First-principles data

crystal	system	method	remark	result
the Σ99 (557)[1-10] symmetric tilt grain boundary in diamond-cubic Ge	-	r2SCAN	not checked against measurements; a lower structure may exist; may depend on the cell's size	W_sep (to plain, relaxed crystal faces) 1.92 J m⁻²
ZnF2(110)	reaction Zn(CH3)* + F* + CH4(g) → Zn(CH3)2* + HF(g) at a top Zn atom (originally bonded to 5 F), 1.65 nm² cell	rev-vdW-DF2//r2SCAN+rVV10	not checked against measurements; a state may be metastable	energy change on ligand uptake 2.66 eV